DFT results

[DFT (r2SCAN)] InGaZnO4 in the amorphous phase, O atom (bonded to 3 In; 3.03 Å from the defect) at an O vacancy holding one H (charge -1; as H on metal; the missing O was bonded to 3 In and 1 Ga; nearest metals In at 2.1 Å, In at 2.3 Å, Ga at 2.4 Å, In at 2.6 Å and Ga at 3.7 Å) (remark: such values missed their lab check; a learned potential made the glass; metals trap two of the electrons, and in HSE06 such forms are almost never as stable as charge +1): quadrupole coupling C_Q of ¹⁷O = 4.38 MHz, field-gradient asymmetry η = 0.60